Formula & Space group & Case & Theory & Result \\
\hline
Fe₂TaSi & No. 225 & - & r2SCAN meta-GGA & E_form -0.29 eV/atom \\
BaMg2Pt & Cmcm & (130) surface & r2SCAN+rVV10 & WF 3.00 eV \\
Na₃TaTe₄ & No. 217 & - & r2SCAN+rVV10 & E_form -0.74 eV/atom \\
FeRuIrP₂ & No. 156 & - & r2SCAN meta-GGA & E_form -0.42 eV/atom \\